compound & symmetry & system & method & remark & result & lab value \\
\hline
MoMg3N4(100) surface & C2/m, No. 12 & 9.0 Å film & HSE & - & ionisation energy 5.46 eV & - \\
Al6Cu3Ni & P3m1, No. 156 & - & EAM (force field) & - & lowest Γ-point phonon frequency excluding acoustic modes (imaginary reported as negative) 46.10 1/cm & - \\
θ-CuAl2 & - & V_Al (q = 0), 24-atom cell, Al-rich & r²SCAN & - & formation energy 1.33 eV & - \\
Ta4Sr3O12 & Im-3, No. 204 & - & TASK & doubtful & density of states within about 0.4 eV of the Fermi energy 0.158 states/eV per atom & - \\
NbTaTi2C3(11-20) surface & R3m, No. 160 & 4.6 Å film & HSE & - & work function 3.47 eV & - \\
Al3Pd3PtSi & R3, No. 146 & Ga_Pt, 1 in 4 & GGA-PBEsol & - & density of states within about 0.4 eV of the Fermi energy 0.271 states/eV per atom & - \\
TlSe-type GaInTe2 & I4/mcm, No. 140 & Ge_Ga, 1 in 8 & LDA & doubtful: it includes the strain energy of another functional's geometry & substitution energy 0.96 eV & - \\
copper zinc silicon sulfide & Pmn2_1, No. 31 & Ni_Zn, 1 in 4 & r2SCAN+rVV10 & doubtful & computed widest DOS gap near the Fermi level E_F 1.416 eV & undoped Cu2ZnSiS4 (wurtz-stannite, Pmn21): band gap = 3.1 eV (indirect, E parallel to c, extrapolated to 0 K) \\
Rh2LaB2N(100) surface & I4/mmm, No. 139 & 9.7 Å film & PET-OMat-S (machine-learned potential) & - & surface energy per unit area 1.63 J/m² & - \\
PbPd2Sc2 & P4/mbm, No. 127 & - & r²SCAN & - & bulk elastic modulus 103 GPa & - \\
HP-clinoenstatite magnesium metasilicate & - & In_Mg (site 1 of 2), 1 in 12 & GGA-PBEsol & doubtful: the moment doesn't fit the electron count, so bands are partly filled on this k-mesh & total spin moment per cell 0.889 Bohr magnetons; maximum atom-resolved spin moment 0.194 Bohr magnetons & - \\
IrPTe(001) surface & P2_1/c, No. 14 & 6.0 Å film & r²SCAN & - & surface energy per unit area 0.98 J/m² & - \\